Computed values

Ti₄C₂SSe in P6̄m2 was studied in PET-OMat-S (machine-learned potential), where its elastic stiffness coefficient c44 equals 138.4 GPa, its Poisson's ratio from the Hill-averaged bulk and shear moduli equals 0.210, its longitudinal acoustic velocity (polycrystalline average) equals 7.965 km/s, its aggregate shear-wave velocity VS equals 4.826 km/s and its θD from elastic constants equals 675.2 K.